When Ta₄CN₃ [Pm-3m] is calculated with DFT (PBEsol), the energy of formation is -1.0 eV/atom. We ran DFT (LDA) on a two-dimensional crystal of GeSe and found that its electron affinity is 3.7 eV. When SnLi₄CO₆ [C2] (at 16 GPa) is calculated with GLLB-SC, the calculated band gap is 6.8 eV. We ran AM05 on TaMo₂ intermetallic [I4/mmm] and found that its density of states within about 0.2 eV of the Fermi level is 0.429 states/eV per atom and its mean Fermi velocity is 7.728 10⁵ m/s.